First-principles data

r2SCAN+rVV10 run on Ti3TeS5 (space group P3m1) finished: elastic constant C11 = 133 GPa, elastic constant C12 = 30.9 GPa, elastic constant C13 = 10.8 GPa, elastic constant C33 = 43.2 GPa, elastic constant C44 = 12.6 GPa, elastic constant C14 = -3.7 GPa
r²SCAN run on B2 MnHg finished: lightness in the CIE L*a*b* color space = 70, CIE 1976 a* coordinate = 11, CIELAB yellow-blue coordinate b* = -13, C*ab = 17
r2SCAN+rVV10 run on C26H36Br2N4O6 (space group P-1) finished: C 2p orbital occupancy per atom = 2.8, occupied C 2p band centre relative to the VBM = -4.76 eV, H 1s orbital occupancy per atom = 0.7, occupied H 1s band centre relative to the VBM = -5.11 eV, O 2p orbital occupancy per atom = 4.7, occupied O 2p band centre relative to the VBM = -3.64 eV
r²SCAN run on InHf4N3 (space group P63/mmc) finished: optical reflectivity R at 450 nm = 61 %, optical reflectivity R at 550 nm = 63 %, optical reflectivity R at 633 nm = 62 %, optical reflectivity R at 650 nm = 62 %
r2SCAN with spin–orbit coupling run on Cs2Ga2TeS3 (space group Cm) finished: r2SCAN+SOC band gap = 2.68 eV
r2SCAN+U run on AgNi2TeO6 (space group P1) finished: band gap pressure coefficient = -7.3 meV/GPa, theoretical change in band gap per unit volumetric strain = 1.10 eV, theoretical direct band gap deformation potential ∂Eg,dir/∂ln V = 1.65 eV, log-log slope of magnetic moment versus volume = 0.13, bulk modulus (K) = 151 GPa
r²SCAN run on intermetallic Mg7Al3 (space group C2/m) finished: absorptive part of the interband relative permittivity at 3 eV = 4.9, absorptive part of the interband relative permittivity at 5 eV = 0.90
r²SCAN run on intermetallic Ca3Au14Bi (space group P3m1) finished: ωp = 2.65 eV, root-mean-square Fermi velocity = 4.44 ×10⁵ m/s, electrical resistivity times electron MFP = 35.8 ×10⁻¹⁶ Ω m², lowest Drude plasma frequency = 2.26 eV, maximum plasma frequency = 2.82 eV, ρλ product along the best axis = 32.7 ×10⁻¹⁶ Ω m²
r2SCAN+U shifted to the HSE06 gap run on TlNiCo3O8 (space group C2/m) finished: long-wavelength refractive index = 2.75, clamped-ion dielectric permittivity ε(∞) = 7.54, n at 589 nm = 3.17, birefringence in the long-wavelength limit = 0.406, birefringence at a wavelength of 589 nm = 0.494, absorption threshold for vertical transitions at α = 1 μm⁻¹ = 1.60 eV
r2SCAN+rVV10 run on FrPd2Sb (francium palladium antimonide) (space group Pmmn) finished: theoretical electronic band gap = 0.00 eV
r2SCAN+rVV10 run on Ba6Te5S (space group C2/m) finished: E_form = -2.15 eV per atom
r²SCAN run on intermetallic Ta5Nb2Ni6 (space group R-3m) finished: Ta 5d orbital occupancy per atom = 4.1, occupied Ta 5d band centre relative to EF = -2.52 eV, Nb 4d orbital occupancy per atom = 4.4, occupied Nb 4d band centre relative to EF = -2.16 eV, Ni 3d orbital occupancy per atom = 8.7, occupied Ni 3d band centre relative to EF = -2.47 eV
r²SCAN run on Tb5Dy3N8 (terbium dysprosium nitride) (space group R-3m) (remark: 4f levels left out) finished: E_hull = 1 meV per atom, density = 9.77 g/cm³
r2SCAN+rVV10 run on PuHfBr6 (plutonium hafnium bromide) (space group C2/m) finished: E_hull = 55 meV per atom, E_coh per atom = 4.07 eV per atom, density = 5.81 g/cm³, formation energy with SOC = -1.623 eV per atom
r²SCAN run on intermetallic MnCu4Au (space group Cmmm) finished: average volume of manganese atoms by Bader partitioning = 10.9 Å3, average volume of copper atoms by Bader partitioning = 12.1 Å3, average volume of gold atoms by Bader partitioning = 19.4 Å3
r²SCAN run on AgScP2O7 (space group C2) finished: average electron effective mass = 1.30 m0
r2SCAN+U run on RbCrW2O8 (space group P-3m1) finished: E_form = -2.27 eV per atom
r²SCAN run on intermetallic ErZnGa (space group P63mc) finished: avg. Bader charge (Er) = 1.51 e, avg. Bader charge (Zn) = -0.58 e, avg. Bader charge (Ga) = -0.93 e
r2SCAN+rVV10 run on CaSn2F6 (calcium tin fluoride) (space group P-1) finished: average volume of calcium atoms by Bader partitioning = 11.3 Å3, average volume of tin atoms by Bader partitioning = 23.8 Å3, average volume of fluorine atoms by Bader partitioning = 14.2 Å3
r²SCAN run on intermetallic TaAl3 (space group I4/mmm) finished: 5d-projected local density of states at the Fermi level per eV per tantalum atom = 0.75, 3p-projected local density of states at the Fermi level per eV per aluminum atom = 0.13
HSE06 run on B-Ta2O5 (space group C2/c) finished: theoretical electronic band gap = 4.73 eV [experiment: Ta2O5 (orthorhombic): band gap 4.1 eV]
r²SCAN run on ZrZn11Ga (space group C2/m) finished: Zr 4d orbital occupancy per atom = 3.8, occupied Zr 4d band centre relative to EF = -2.01 eV, Zn 3d orbital occupancy per atom = 10, occupied Zn 3d band centre relative to EF = -8.10 eV, Ga 4s orbital occupancy per atom = 1.5, occupied Ga 4s band centre relative to EF = -7.85 eV
r²SCAN run on NaCa4(BO3)3 (space group Ama2) finished: B 2p orbital occupancy per atom = 1.1, occupied B 2p band centre relative to the VBM = -4.16 eV, O 2p orbital occupancy per atom = 5.1, occupied O 2p band centre relative to the VBM = -2.46 eV
r²SCAN run on intermetallic PrAuPb (space group P63/mmc) finished: E_form = -0.71 eV per atom
r²SCAN run on Cu4O(SeO3)3 (space group P-1) finished: band gap pressure coefficient = 6.0 meV/GPa, theoretical change in band gap per unit volumetric strain = -0.20 eV, theoretical direct band gap deformation potential ∂Eg,dir/∂ln V = -0.16 eV, log-log slope of magnetic moment versus volume = -0.04, bulk modulus (K) = 33.6 GPa
r²SCAN run on MnPd4Au7 (space group P-1) finished: DOS at EF with SOC = 0.36 per eV per atom
r2SCAN+rVV10 run on C5H9N2NaO6 (space group P-1) finished: avg. Bader charge (Na) = 0.90 e, avg. Bader charge (C) = 0.44 e, avg. Bader charge (O) = -1.02 e, avg. Bader charge (N) = -0.52 e, avg. Bader charge (H) = 0.45 e
r2SCAN+rVV10 run on C16H17ClO (space group P-1) finished: mh* (3° from a) = 2.5 m0, effective hole mass 10° away from the [01−1] direction = 14 m0, effective hole mass 11° away from the [011] direction = 41 m0
r2SCAN with spin–orbit coupling run on C10H8Cu3I3N2S (space group P-1) finished: r2SCAN+SOC band gap = 1.17 eV
r²SCAN run on intermetallic BaNiRhCu (space group R3m) finished: elastic constant C11 = 186 GPa, elastic constant C12 = 77.9 GPa, elastic constant C13 = 22.7 GPa, elastic constant C33 = 120 GPa, elastic constant C44 = 9.0 GPa, elastic constant C14 = 4.9 GPa
r2SCAN shifted to the HSE06 gap run on Cu2TiF8 (copper titanium fluoride) (space group C2/m) finished: long-wavelength refractive index = 1.62, clamped-ion dielectric permittivity ε(∞) = 2.61, n at 589 nm = 1.64, birefringence in the long-wavelength limit = 0.034, birefringence at a wavelength of 589 nm = 0.025, Abbe number Vd = 36
r2SCAN shifted to the HSE06 gap with spin–orbit coupling run on Ba2Sr2Bi2O (space group I4/mmm) finished: theoretical E_onset − Eg = 0.06 eV, absorption threshold for vertical transitions at α = 10 μm⁻¹ = 1.91 eV, absorption coefficient at 589 nm from direct transitions = 15 per μm, ideal solar conversion efficiency of a 0.5 micron thick PV cell without phonon-assisted absorption = 10.7 %